{"formula": "methylated a-SiO₂ representing SiOCH, with surface densities of 2.8 nm⁻² for Si-CH₃ and 1.4 nm⁻² for OH", "case": "reaction Si(NCO)4 → SiC4N4O4(CH3)* (in which the surface's Si-C bond parts, with what it took from the surface in brackets), surface cell area 1.45 nm²", "xc": "optB88-vdW//r2SCAN+rVV10", "remark": "r2SCAN+rVV10 missed its lab check on barriers; one patch of a glass that a learned potential made; the slab may have a lower form", "reaction barrier from the adsorbed state [eV]": 2.83, "energy of the transition state with respect to the separated reactants [eV]": 1.78}